crystal	system	method	remark	Si 2p3/2 core ionization energy (relative to the vacuum level of the surface with no adsorbate, calibrated using one experimental peak) [eV]	binding energy offset of the silicon 2p3/2 photoemission peak from the substrate's own peak [eV]
Si(100)-(2×1), with one H on each dimer atom	surface Si atom (bonded to 3 Si, and to Si of the adsorbate; level with the adsorbate-free surface's top heavy atom) beside the adsorbed product of the step Si-H* + SiH3(NiPr2) → Si-SiH3* + HNiPr2, coverage 0.85 per nm²	PBEsol ΔSCF on r2SCAN+rVV10 geometries	its lab check passed, but had no case like this; the product may have lower forms	104.09	0.10